DFT results

When Sr2Ag2AsPb in P-6m2 is calculated with PBE+D3(BJ), the near-Fermi-level density of states (DOS, window half-width ≈ 0.2 eV) is 0.452 states/eV per atom.

We ran PBEsol on ordered Cd0.25Hg0.25Zn0.5S in P3m1 (remark: without LO-TO splitting) and found that its highest phonon wavenumber at q = 0 (without LO–TO splitting) is 333 1/cm.

When a neutral Te monovacancy (VTe) (next to 3 Cd and 3 Mg) in ordered Cd0.2Mg0.8Se0.2Te0.8 in R-3m (30-atom simulation cell) is calculated with PBEsol, the avg. 1NN radial relaxation around the defect (+ outward, − inward) is 0.110 Å and the maximum atomic displacement in the host lattice is 0.154 Å.

We ran HSE06 on a 2D sheet of HfSnS4 in P2/m (2 ML) and found that its EA is 6.1 eV.